Calculated properties

Calculations on Al2B4As3Sb3 in #156 with HSE06 yield a calculated minimum direct band gap of 1.072 eV and a hole effective mass (harmonic mean over directions) of 0.265 m₀.
With rVV10, we obtain for Ge3SeS5 in #146 an E_form of -0.25 eV atom⁻¹.
With MACE-MPA-0 (machine-learned potential), we obtain for Ba2LuPdO6 in #225 a bulk modulus of 120 GPa.
Calculations on La8AgAuAl2 in #139 with HSE06 (remark: doubtful: the cells may differ in a second way, such as a distortion that only some of them made, so their differences needn't come from the stated change) yield a maximum zone-centre phonon frequency ω_max of the modelled cell of 224.6 1/cm.
With PBEsol, we obtain for Ti3NiRh2 in P4/mmm a lowest zone-center optical phonon frequency (negative if imaginary) of 68.96 1/cm.
Calculations on Lu2RuP in #38 with HSEsol yield a DOS near EF (about ±0.2 eV) of 0.406 states/eV per atom and an average Fermi velocity of 4.363 10⁵ m/s.
With MACE-MPA-0 (machine-learned potential), we obtain for KGeO6I in P312 a lowest zone-center optical phonon frequency (negative if imaginary) of 95.73 1/cm.
With PBEsol, we obtain for Ca2ZrTiN4 in #10 (at 4 GPa) a calculated electronic band gap of 0.00 eV.
With HSE06, we obtain for Zr2GaS4 in P2/m a DOS near EF (about ±0.2 eV) of 0.303 states/eV per atom.
With r2SCAN, we obtain for GaAl2N3 in P4/nmm (+2.4% biaxial strain in the (110) plane) an εzz (z normal to the (110) plane) of -1.897 %.
With HISS+SOC, we obtain for Cs2SnCl2I2 in #139 (+1.6% biaxial strain in the (100) plane, other dimensions held) a lowest zone-center optical phonon frequency (negative if imaginary) of -114.4 1/cm.
Calculations on Nb3CN2 in #38 with LAK (remark: doubtful: it includes the strain energy of another functional's geometry) yield an E_form of -0.83 eV atom⁻¹.